According to r2SCAN, V_O + H near the interface of m-HfO₂(001) on amorphous SiO₂ (at a depth of 2.5 Å in monoclinic HfO₂ from interface 1) (remark: one site in one model; not checked against measurements) has a binding energy E_b referenced to an isolated H atom, positive for a bound state, with the defect charge unchanged at 0 of 2.58 eV. At the ωB97X-D3(BJ) level, the transition state for the gas-phase protolysis reaction TaF₅ + CH₃CH₂OH → Ta(CH₃CH₂O)F₄ + HF (S = 0 pathway) shows a forming H–F bond length of 1.05 angstrom and a BO_Mayer(H–F) of the forming bond of 0.65.